Simulation summary

amorphous InGaZnO4, O atom (bonded to 1 In, 1 Ga and 2 Zn at 1.86 to 2.26 Å), defect-free, quenched sample 3; LAK on r²SCAN geometries (remark: such values missed their lab check; a learned potential made the glass); ¹⁷O C_Q: -2.55 MHz